First-principles data

MgGe2Te3 (Immm) | r2SCAN+rVV10 shifted to the HSE06 gap | refractive index at long wavelengths 5.59 | electronic permittivity 31.2 | refractive index at 589 nm 5.05 | birefringence at long wavelengths 1.579 | birefringence at 589 nm 3.918 | onset of direct absorption at 1 per μm 0.99 eV
LiPr4CuO8 (Cmmm) | r2SCAN shifted to the HSE06 gap | refractive index at long wavelengths 2.14 | electronic permittivity 4.57 | refractive index at 589 nm 2.20 | birefringence at long wavelengths 0.091 | birefringence at 589 nm 0.126 | Abbe number 22
Li3Sm2TmSe6 (C2/m) | r2SCAN shifted to the HSE06 gap | refractive index at long wavelengths 2.48 | electronic permittivity 6.15 | refractive index at 589 nm 2.66 | birefringence at long wavelengths 0.112 | birefringence at 589 nm 0.153 | onset of direct absorption at 1 per μm 3.37 eV
FrGdTe2 (R-3m) | r2SCAN+rVV10 shifted to the HSE06 gap | refractive index at long wavelengths 2.51 | electronic permittivity 6.30 | refractive index at 589 nm 2.87 | birefringence at long wavelengths 0.092 | birefringence at 589 nm 0.230 | onset of direct absorption at 1 per μm 2.39 eV
CsNpBS4 (P21/m) | r2SCAN shifted to the HSE06 gap | refractive index at long wavelengths 2.47 | electronic permittivity 6.12 | refractive index at 589 nm 2.57 | birefringence at long wavelengths 0.297 | birefringence at 589 nm 0.508 | onset of direct absorption at 1 per μm 1.63 eV
Ca6Bi2AsP (P21/c) | r2SCAN shifted to the HSE06 gap + SOC | refractive index at long wavelengths 3.05 | electronic permittivity 9.30 | refractive index at 589 nm 3.96 | birefringence at long wavelengths 0.087 | birefringence at 589 nm 0.080 | onset of direct absorption at 1 per μm 1.28 eV
LiBaLuS3 (Cmcm) | r2SCAN shifted to the HSE06 gap | refractive index at long wavelengths 2.26 | electronic permittivity 5.12 | refractive index at 589 nm 2.36 | birefringence at long wavelengths 0.048 | birefringence at 589 nm 0.061 | Abbe number 17
La2SeF4 (P42/mnm) | r2SCAN shifted to the HSE06 gap | refractive index at long wavelengths 1.98 | electronic permittivity 3.93 | refractive index at 589 nm 2.03 | birefringence at long wavelengths 0.029 | birefringence at 589 nm 0.032 | Abbe number 28
K2Zn3RuF12 (R-3m) | r2SCAN shifted to the HSE06 gap | refractive index at long wavelengths 1.49 | electronic permittivity 2.21 | refractive index at 589 nm 1.51 | birefringence at long wavelengths 0.004 | birefringence at 589 nm 0.009 | onset of direct absorption at 1 per μm 2.63 eV
KYMnS3 (Cmcm) | r2SCAN+rVV10 shifted to the HSE06 gap | refractive index at long wavelengths 2.18 | electronic permittivity 4.76 | refractive index at 589 nm 2.29 | birefringence at long wavelengths 0.186 | birefringence at 589 nm 0.247 | Abbe number 13
Fr2AgGaF6 (Fm-3m) | r2SCAN shifted to the HSE06 gap | refractive index at long wavelengths 1.61 | electronic permittivity 2.59 | refractive index at 589 nm 1.62 | Abbe number 73 | onset of direct absorption at 1 per μm 6.43 eV | computed onset above band gap 1.64 eV
AgCuIn2Te4 (I-42m) | r2SCAN+rVV10 shifted to the HSE06 gap | refractive index at long wavelengths 3.19 | electronic permittivity 10.1 | refractive index at 589 nm 3.53 | birefringence at long wavelengths 0.119 | birefringence at 589 nm 0.514 | onset of direct absorption at 1 per μm 0.77 eV
TbBS3 (Pna21) | r2SCAN shifted to the HSE06 gap | refractive index at long wavelengths 2.48 | electronic permittivity 6.14 | refractive index at 589 nm 2.61 | birefringence at long wavelengths 0.078 | birefringence at 589 nm 0.086 | Abbe number 14
CdSbS2Cl (Pnma) | r2SCAN shifted to the HSE06 gap | refractive index at long wavelengths 2.70 | electronic permittivity 7.28 | refractive index at 589 nm 2.97 | birefringence at long wavelengths 0.309 | birefringence at 589 nm 0.445 | onset of direct absorption at 1 per μm 2.92 eV
GeSb2Se4 (R-3m) | r2SCAN shifted to the HSE06 gap + SOC | refractive index at long wavelengths 5.31 | electronic permittivity 28.2 | refractive index at 589 nm 5.65 | birefringence at long wavelengths 0.416 | birefringence at 589 nm 1.468 | onset of direct absorption at 1 per μm 0.65 eV
BaSr3Mo4O12 (P4/nmm) | r2SCAN+U shifted to the HSE06 gap | refractive index at long wavelengths 2.80 | electronic permittivity 7.86 | refractive index at 589 nm 2.65 | birefringence at long wavelengths 0.743 | birefringence at 589 nm 0.637 | onset of direct absorption at 1 per μm 1.12 eV
FeAuI4 (I-4) | r2SCAN+U+rVV10 shifted to the HSE06 gap | refractive index at long wavelengths 2.53 | electronic permittivity 6.39 | refractive index at 589 nm 4.05 | birefringence at long wavelengths 0.080 | birefringence at 589 nm 0.899 | onset of direct absorption at 1 per μm 1.88 eV
Cs3Na2PuCl9 (P-3m1) | r2SCAN+rVV10 shifted to the HSE06 gap | refractive index at long wavelengths 1.72 | electronic permittivity 2.96 | refractive index at 589 nm 1.85 | birefringence at long wavelengths 0.042 | birefringence at 589 nm 0.193 | onset of direct absorption at 1 per μm 2.12 eV
BaFeMo2O8 (C2/m) | r2SCAN+U shifted to the HSE06 gap | refractive index at long wavelengths 1.97 | electronic permittivity 3.90 | refractive index at 589 nm 2.07 | birefringence at long wavelengths 0.031 | birefringence at 589 nm 0.064 | onset of direct absorption at 1 per μm 2.50 eV
Rb5PdO2I (P4/mmm) | r2SCAN+rVV10 shifted to the HSE06 gap | refractive index at long wavelengths 1.90 | electronic permittivity 3.59 | refractive index at 589 nm 2.05 | birefringence at long wavelengths 0.046 | birefringence at 589 nm 0.290 | onset of direct absorption at 1 per μm 1.66 eV
Cs2RuBr6 (I4/mmm) | r2SCAN+rVV10 shifted to the HSE06 gap | refractive index at long wavelengths 2.08 | electronic permittivity 4.32 | refractive index at 589 nm 2.28 | birefringence at long wavelengths 0.093 | birefringence at 589 nm 0.174 | onset of direct absorption at 1 per μm 2.59 eV
barium metavanadate (BaV2O6) (P21/c) | r2SCAN shifted to the HSE06 gap | refractive index at long wavelengths 2.22 | electronic permittivity 4.94 | refractive index at 589 nm 2.32 | birefringence at long wavelengths 0.106 | birefringence at 589 nm 0.151 | Abbe number 16
RbCdBrCl2 (P4/mmm) | r2SCAN+rVV10 shifted to the HSE06 gap | refractive index at long wavelengths 1.80 | electronic permittivity 3.23 | refractive index at 589 nm 1.84 | birefringence at long wavelengths 0.040 | birefringence at 589 nm 0.050 | Abbe number 25
NaUBr5 (C2/c) | r2SCAN+U shifted to the HSE06 gap | refractive index at long wavelengths 1.79 | electronic permittivity 3.22 | refractive index at 589 nm 1.84 | birefringence at long wavelengths 0.071 | birefringence at 589 nm 0.084 | Abbe number 22